First-principles data

| compound | space group | case | functional | remark | result |
|---|---|---|---|---|---|
| ordered Cs3Ta0.5Nb0.5Se4 | P-43m | lattice fixed to that of Cs6TaNbPo8 | r²SCAN | - | avg. NN distance r_NN 2.956 angstrom; mean first-shell distance at the Se site 2.423 angstrom |
| VPd3 | P63/mmc | +1.5% biaxial (0001) strain at constant perpendicular cell length | GGA-PBEsol | - | avg. NN distance r_NN 2.704 angstrom; minimum first-shell distance around Pd 2.704 angstrom; distance from Pd to its farthest first-shell neighbor 2.801 angstrom |
| PtHgF6 | R-3 | under uniaxial strain of +1.6% in the [0001] direction, other dimensions fixed | HSE | - | avg. NN distance r_NN 1.988 angstrom; minimum first-shell distance around F 1.940 angstrom; distance from F to its farthest first-shell neighbor 1.940 angstrom |
| Sc2Si3 | Immm | lattice fixed to that of Sc2Ge3 | r²SCAN | - | avg. NN distance r_NN 2.673 angstrom; mean first-shell distance at the Si site 2.796 angstrom |
| Cu2Cr3TaS8 | R-3m | 120-degree spin ordering | GGA-PBEsol | - | avg. NN distance r_NN 2.266 angstrom |
| MnInSi | Pnma | lattice fixed to that of MnAlSi | HSE | - | avg. NN distance r_NN 2.359 angstrom; mean In-site bond distance (CN = 14) 2.672 angstrom |
| Zr4TaN4 | I4/m | +3% biaxial (001) strain at constant perpendicular cell length | r²SCAN | - | avg. NN distance r_NN 2.272 angstrom; minimum first-shell distance around Ta 2.268 angstrom; distance from Ta to its farthest first-shell neighbor 2.268 angstrom |
| CaZrO3 | Amm2 | lattice fixed to that of PbZrO3 | GGA-PBEsol | - | avg. NN distance r_NN 2.074 angstrom; mean Ca-site bond distance (CN = 5) 2.506 angstrom |
| Cu2ZnSnSe2Te2 | C2 | under uniaxial strain of +2.25% in the [001] direction, other dimensions fixed | r²SCAN | - | avg. NN distance r_NN 2.507 angstrom; minimum first-shell distance around Se 2.437 angstrom; distance from Se to its farthest first-shell neighbor 2.627 angstrom |
| La2NiPtO6 | C2/m | 120° magnetic spiral | GGA-PBEsol | - | avg. NN distance r_NN 2.081 angstrom |
| KNaTa2O6 | Amm2 | +1.5% biaxial strain in the (100) plane | GGA-PBEsol | doubtful | avg. NN distance r_NN 2.091 angstrom |
| Mo2As3 | C2/m | under uniaxial strain of +2% in the [001] direction, other dimensions fixed | r²SCAN | - | avg. NN distance r_NN 2.520 angstrom; minimum first-shell distance around As 2.495 angstrom; distance from As to its farthest first-shell neighbor 2.632 angstrom |
| ilmenite-type ZnSiO3 | R-3 | +2% biaxial strain in the (10-10) plane, other dimensions held | HSE | - | avg. NN distance r_NN 1.826 angstrom; minimum first-shell distance around Zn 1.986 angstrom; distance from Zn to its farthest first-shell neighbor 2.003 angstrom |
| Pd2Au2In3Sn | Pmm2 | lattice fixed to that of Ni2Au2In3Sn | GGA-PBEsol | - | avg. NN distance r_NN 2.697 angstrom; mean Pd-site bond distance (CN = 9) 2.753 angstrom |
| Hf3CoNi2Si3 | P3m1 | under uniaxial strain of +4.5% in the [0001] direction, other dimensions fixed | r²SCAN | - | avg. NN distance r_NN 2.462 angstrom; minimum first-shell distance around Ni 2.399 angstrom; distance from Ni to its farthest first-shell neighbor 3.335 angstrom |
| B20 NiSi | P213 | +4.5% [001]/[110] shear strain | r²SCAN | - | avg. NN distance r_NN 2.335 angstrom; minimum first-shell distance around Ni 2.308 angstrom; distance from Ni to its farthest first-shell neighbor 2.438 angstrom |